First-principles data

1. Mo(110), with half a layer of O in threefold hollows (2×1), C atom (in C2H6In; bonded to 3 H and In; one of 2 alike) of the adsorbed product of the step InMe3 → InMe2* + Me*, coverage 0.89 per nm²: r²SCAN ΔSCF on r²SCAN+rVV10 geometries (remark: its lab check passed, but had no case like this; the product may have lower forms) C 1s binding energy (referenced to the Fermi level, calibrated to one measured line) 284.10 eV
2. amorphous HfO$_{2}$ with a surface OH density of 6.7 nm⁻², reaction O-H* + Si2Cl6 → O-Si(SiCl3)Cl2* + HCl (first ligand exchange; SiCl3 = trichlorosilyl), periodic cell with a 1.19 nm² cross section: r²SCAN+rVV10 (remark: one patch of a glass that a learned potential made; other bonds change too) post-reaction bond distance R(Si-O) of the newly formed bond 1.58 Å
3. reaction Hf(N(CH$_{3}$)$_{2}$)4(g) + SiH$_{2}$Cl$_{2}$(g) → Hf(N(CH$_{3}$)$_{2}$)3(SiHCl$_{2}$)(g) + HN(CH$_{3}$)$_{2}$(g): ωB97M-V//ωB97X-D3(BJ) (remark: not checked against measurements; part of the path wasn't followed, so the barrier may be higher) TS enthalpy at 298 K relative to separated reactants (singlet pathway, step 1 of 2) 66.0 kJ mol⁻¹
4. SiH$_{3}$N(CH$_{3}$)$_{2}$* splitting into N(CH$_{3}$)$_{2}$* and SiH$_{3}$* on the (112) facet of tetragonal MoSi$_{2}$, Si-terminated, with 8.1 Cl per nm² preadsorbed, simulation cell of 1.24 nm² in the surface plane: rev-vdW-DF2 (remark: the layer has a lower arrangement that the search missed; the surface itself rearranges; the layer rearranges into a higher form than its reference, and a lower one may exist; may include a further rebuilding of the surface) N–Si distance in the transition state, breaking bond 2.36 Å, absolute value of the transition-state imaginary frequency, frozen slab 202 1/cm, q$_{ads}$(TS), net Bader charge -0.39 e, E$_{ZPE}$(TS) − E$_{ZPE}$(IS) 0.01 eV
5. bare Si0.5Ge0.5(100), with buckled dimers (p(2×2)), Si atom (bonded to 3 H and N; one of 3 alike) of intact adsorbed trisilylamine, coverage 0.82 per nm²: r²SCAN+rVV10 (remark: one random arrangement of the alloy; at best metastable, as a reacted form is lower) min. Si-H bond distance 1.47 Å, longest Si–H bond length 1.48 Å, d_Si-N 1.82 Å, vertical distance above the highest heavy atom of the adsorbate-free surface 2.4 Å
6. wurtzite ZnO [P63mc], Ag on Zn's site next to Si on Zn's site, charge +2, C1 symmetry, local vibrational mode: the 3rd highest of 4: PBEsol at r²SCAN's lattice (remark: its lab check passed, but had no case like this) harmonic frequency ω 785 1/cm
7. diffusion of the pair of substitutional Al and a vacancy on Ta sites in bulk WC-type TaN: r2SCAN meta-GGA (remark: not checked against measurements; not relaxed in its magnetic state) migration activation energy 3.39 eV
8. elementary step SiF$_{4}$* → SiF$_{3}$* + F* on the Si-precovered (15.3 per nm²) Si-terminated IrSi(011) surface, axes b < a < c, simulation cell of 1.57 nm² in the surface plane: optB88-vdW//rev-vdW-DF2 (remark: not checked against measurements; the surface itself rearranges; the layer is metastable) energy of reaction with all species adsorbed separately -1.50 eV
9. α-Al2O3 [R-3c], C on Al's site next to Ga on Al's site, charge +2, spin 1/2, about C1 symmetry, nucleus: Al with 5 O at 1.80 to 1.94 Å, 1.88 Å from the atom with the most spin: PBEsol on HSE06 geometries (remark: the isotropic part lacks core polarization) isotropic hyperfine parameter a for ²⁷Al -14.9 MHz, ²⁷Al anisotropic hyperfine constant b (A∥ = a + 2b) 0.80 MHz
10. H_i in the interfacial region of Al$_{2}$O$_{3}$ on Ge(001), d = 6.8 Å into Ge, interface 2, lower Ge (001)/Al$_{2}$O$_{3}$, q = +1: bonded to 2 Ge, q = -1: bonded to 1 Ge: TASK (remark: one site in one model; shallow levels aren't counted) q(E$_{F}$ = E$_{VBM}$), Ge 1 e, stable charge state at the Ge CBM -1 e
11. diffusion of the pair of substitutional Ge and a vacancy on Al sites along the Σ3 (112)[1-10] symmetric tilt grain boundary in L12 Al3Sc: RPBE (remark: not checked against measurements) E$_{m}$ along [1$\bar{1}$0] 1.16 eV, E$_{m}$ along [11$\bar{1}$] 1.23 eV, migration barrier along the easiest direction, referenced to bulk 0.11 eV, migration barrier in the easiest direction minus the bulk's, plus the segregation energy -0.58 eV
12. reaction Zr(N(CH3)2)2(Cp)* → Zr(N(CH3)2)2* + (Cp)* on Al-terminated D023-ZrAl3(110): harmonic transition-state theory on RPBE//rev-vdW-DF2 (remark: the saddle has no imaginary mode on a rigid slab) log10(k$_{f}$/s⁻¹) at 200 °C -9.5, log10(k$_{f}$/s⁻¹) at 300 °C -5.4, log10(k$_{f}$/s⁻¹) at 400 °C -2.5, common logarithm of the rate constant of the back reaction in s⁻¹ per site, at 300 °C and unit coverages -3.7
13. amorphous SiO2 on monolayer MoS2, Si atom (bonded to 3 O at 1.61 to 1.65 Å and 1 Si at 2.43 Å; 1.4 Å from the defect's centre; 7.1 Å into the amorphous SiO2 from the other interface) at an O vacancy (charge 0; 7.6 Å into the amorphous SiO2 from the interface) in a stack: PBEsol ΔSCF on HSE06+D3(BJ) geometries (remark: atoms' shifts narrowly missed their lab check; one small model of the interface; the frozen core made Si's shifts 12% too large in test molecules) core-level shift (CLS) of Si 2p from its mean binding energy inside the pristine (defect-free) amorphous SiO$_{2}$ -0.66 eV, initial-state (IS) core-level shift ΔE$_{IS}$ of Si 2p, with the mean binding energy inside the defect-free amorphous SiO$_{2}$ taken as zero -0.17 eV, final-state term in ΔE$_{B}$(Si 2p), taking the interior mean of the defect-free amorphous SiO$_{2}$ as zero -0.49 eV
14. SiI$_{3}$CH$_{2}$CHCH$_{2}$ adsorbed on CoSi$_{2}$(110) exposing both Co and Si atoms: optB88-vdW//rev-vdW-DF2 (remark: the same calculation in rev-vdW-DF2 missed its lab check on binding energies) Gibbs free energy change on adsorption (harmonic) at 200 °C and 10 Pa -0.19 eV, Gibbs free energy change on adsorption (harmonic) at 300 °C and 10 Pa 0.15 eV, Gibbs free energy change on adsorption (harmonic) at 400 °C and 10 Pa 0.48 eV
15. β-gallia, pair made of a Si dopant on a Ga site and a Fe dopant on a Ga site, most stable configuration of each charge state: HSE06 hybrid DFT (remark: the supercell may bias an open shell's anisotropy; not checked against measurements) change in defect formation energy at -1.5% volumetric strain under hydrostatic deformation, charge state +1, Fermi level at the VBM -46 meV, change in defect formation energy at +1.5% volumetric strain under hydrostatic deformation, charge state +1, Fermi level at the VBM 43 meV, formation enthalpy change of the defect in charge state +1 with -2% equibiaxial strain in the (001) plane, Fermi energy at the valence-band edge -58 meV, formation enthalpy change of the defect in charge state +1 with +2% equibiaxial strain in the (001) plane, Fermi energy at the valence-band edge 152 meV, formation energy change ΔE$_{form}$ at the VBM for defect charge +1 (uniaxial stress ∥ [100], -1% strain) 4 meV, formation energy change ΔE$_{form}$ at the VBM for defect charge +1 (uniaxial stress ∥ [100], +1% strain) -3 meV
16. added Ir atom in a-ZrO$_{2}$, net charge +3, mean of per-cell minimum-energy sites: r2SCAN meta-GGA (remark: this method missed its lab check; a learned potential made the glass) distance between Ir and the closest atom 2.01 Å
17. vacuum-separated Hf$_{0.5}$Zr$_{0.5}$O$_{2}$ ($\bar{1}$11) slab containing 6 cation layers and constructed from the monoclinic structure (space group P21/c), Hf/Zr alternating plane by plane, clean surfaces, 1 substitutional Zn at Hf sites with 1 O vacancy in a 44 Å² lateral cell, dopants in the surface cation layer: one-shot HSE06 on r²SCAN+rVV10 orbitals and geometries (remark: the same calculation in r2SCAN+rVV10 missed its lab check) segregation energy from the film center, negative if favorable -1.740 eV per Zn
18. 2H-aluminum nitride, pair made of a Li dopant on an Al site and a Hf dopant on an Al site, charge +1, spin 1, about Cs symmetry, nucleus: Al with 4 N at 1.87 to 1.89 Å, 1.89 Å from the atom with the most spin, mean of 2 alike, the lower in isotropic coupling's size of 2 such: PBEsol on HSE06 geometries quadrupole coupling constant C$_{Q}$(²⁷Al) 3.00 MHz, atomic spin population (Voronoi partitioning) 0.001 electrons
19. rutile SnO2 [P42/mnm], Mg on Sn's site, charge -1, 1 unpaired electron, no free-carrier scattering, 1e20 defects/cm³, averaged over directions: HSE06 (partly with r²SCAN force constants) + T-matrix and Boltzmann transport (remark: the same calculation in r2SCAN missed its lab check on dopants that give free carriers; the defect's scattering is probably a little low; leaves out scattering by the defect's spin or reorientation; the change in the bonds probably reaches beyond the atoms calculated) lattice thermal conductivity κ$_{L}$ at 200 K 48.0 W/m·K, lattice thermal conductivity κ$_{L}$ at 400 K 25.6 W/m·K, lattice thermal conductivity κ$_{L}$ at 600 K 17.5 W/m·K
20. gaseous Ni(Me-amd)2, name: bis(N,N'-dimethylacetamidinato)nickel: ωB97M-V without VV10//ωB97X-D3(BJ) (remark: not checked against measurements) isotropic static electronic polarizability 23.8 Å^3
21. pre-reaction complex of the gas-phase ligand exchange TaH$_{2}$Br$_{3}$ + BH$_{3}$ → TaH$_{3}$Br$_{2}$ + BH$_{2}$Br, spin multiplicity 1: ωB97X-D3(BJ) B-Br internuclear distance for the bond formed in going from reactants to products 3.64 Å, B-Br Mayer bond order (bond formed by the reaction) 0.00
22. P-for-Ta substitution in amorphous Ta$_{75}$Si$_{25}$, sample mean, one value per site: RPBE on r²SCAN geometries (remark: not checked against measurements; a learned potential made the glass) substitutional energy with respect to bulk phosphorus and bulk tantalum -0.11 eV
23. atomic F on the mixed Al/Ru-terminated RuAl(110) surface: detailed balance with unit sticking on optB88-vdW//rev-vdW-DF2 (remark: the same calculation in rev-vdW-DF2 missed its lab check on binding energies) log₁₀ of the desorption rate coefficient in s⁻¹ at 200 °C -36.2, log₁₀ of the desorption rate coefficient in s⁻¹ at 300 °C -27.4, log₁₀ of the desorption rate coefficient in s⁻¹ at 400 °C -21.2
24. a-InGaZnO (In:Ga:Zn = 2:1:2), Zn atom (bonded to 4 O; 3.11 Å from the defect) at interstitial H (charge -1; as a hydroxyl; nearest metals Zn at 2.4 Å, In at 2.5 Å, Zn at 2.7 Å, In at 2.9 Å and In at 3.0 Å): LAK on r²SCAN geometries (remark: such values missed their lab check; a learned potential made the glass; it may ionize in a larger cell; metals trap two of the electrons, and in HSE06 such forms are almost never as stable as charge +1) ⁶⁷Zn NQCC (C_Q) 22.3 MHz
25. aqueous [TiF(OH)(H$_{2}$O)$_{4}$]⁺ ion, geometry: octahedral, multiplicity: 2: B3LYP-D4/C-PCM with no outer waters O-H bond distance (most positive H) 0.971 Å, zero-point energy (ZPE) 291.9 kJ mol⁻¹, coordination number of titanium 6
26. AlH$_{3}$(N(CH$_{3}$)$_{3}$) on the (111) surface of platinum: r²SCAN+rVV10//rev-vdW-DF2 (remark: the same calculation in rev-vdW-DF2 missed its lab check) adsorption energy, with more negative values meaning stronger binding -0.62 eV, formation energy referenced to solid Al and gas-phase CH$_{4}$, NH$_{3}$ and H$_{2}$ 2.31 eV
27. C-type scandium(III) oxide, pair made of H in an interstitial position and an Al dopant on a Sc site, charge +1, C1 symmetry, atom: the defect's H, with 1 O and 1 Sc as neighbours: r2SCAN meta-GGA O-H-Sc angle 80 deg, H···O distance to the nearest acceptor that the O–H bond points toward 1.75 Å, O···O separation in the O–H···O contact with the nearest acceptor that the bond faces 2.61 Å, O-H···O angle to the nearest acceptor that the O-H bond points toward 144 deg
28. monolayer PbSnSSe adopting the SnS structure, with Sn and S located above Pb and Se, coherent switching, fixed cell: DFT (PBEsol) (remark: not checked against measurements) switching energy barrier 18.80 meV per 4-atom cell
29. water-only wet etch step on an oxidized Ti nitride surface (cluster TiF$_{3}$-NH$_{2}$, Ti-N bond hydrolyzed), model with 3 extra explicit waters, bond hydrolysis in pure water: ωB97M-V/SMD//B3LYP-D4 (remark: this method missed its lab check; includes the metal's uptake of water; the metal may hold too few waters) ΔE$_{el}$(separated reactants → reactant complex) -162.8 kJ mol⁻¹, transition-state electronic energy for Ti–N bond cleavage relative to separated reactants -112.1 kJ mol⁻¹, electronic energy ΔE of the product complex referenced to the free reactants -172.7 kJ mol⁻¹
30. adsorbate-free bixbyite In$_{2}$O$_{3}$(111), etch step *InCl2 + HCl(g) → *InCl2-Cl + H (on 1 O) (HCl splitting its H-Cl bond; once the site has reacted with 2 HCl), periodic slab with a lateral area of 1.78 nm²: r²SCAN+rVV10 (remark: the reference surface relaxed to a lower form; charges from the smooth valence density) total Bader charge of the gas-derived atoms at the transition state -0.03 e
31. silicon carbide [No. 186], Sc_Si at the C core of the vacancy-type Frank partial, 4H polytype, b = 1/4[0001], line direction ⟨11-20⟩, fault plane (0001), lowest-energy core found, one defect every 12.3 Å along the line: HSE06 on r²SCAN geometries (remark: the same calculation in r2SCAN missed its lab check in Si; the clean core has a lower form, which was corrected for) dislocation binding energy of the defect with charge -1, positive if attractive 2.42 eV, dislocation binding energy of the defect with charge 0, positive if attractive 3.39 eV
32. atomic Al adsorbed on Al-terminated Ni2Al3(10-11): optB88-vdW//rev-vdW-DF2 (remark: the same calculation in rev-vdW-DF2 missed its lab check) E$_{form}$ relative to bulk Al -0.17 eV